formula	symmetry	method	magnetic moment [Bohr magnetons per atom]
Zr$_{2}$UCa$_{3}$P$_{6}$	C2/m	r²SCAN	0.00